DFT results

When Ga3Al2N2As3 (space group R3m) is calculated with HSE, the density of electronic states g(E) within roughly 0.2 eV on either side of the Fermi level is 0.059 states/eV per atom.
When ordered In0.6Al0.4P (space group C2/m) is calculated with r²SCAN, the density of electronic states g(E) within roughly 0.2 eV on either side of the Fermi level is 0.403 states/eV per atom, the G_VRH is 45.93 GPa, the Hill Young's modulus EH is 118.1 GPa, the Poisson's ratio (Voigt–Reuss–Hill average) is 0.285, the polycrystalline longitudinal sound velocity is 5.606 km s⁻¹ and the transverse elastic wave velocity in the polycrystal is 3.072 km s⁻¹.
When a Sn2Au(0 0 1) slab (space group C2/c) (8.6 Å thick) is calculated with r²SCAN, the density of electronic states g(E) within roughly 0.2 eV on either side of the Fermi level is 0.489 states/eV per atom.
We ran HSE on dinickel silicide (Ni2Si) (space group Fm-3m) and found that its density of electronic states g(E) within roughly 0.2 eV on either side of the Fermi level is 0.508 states/eV per atom and its ⟨vF⟩ is 6.488 10⁵ m/s.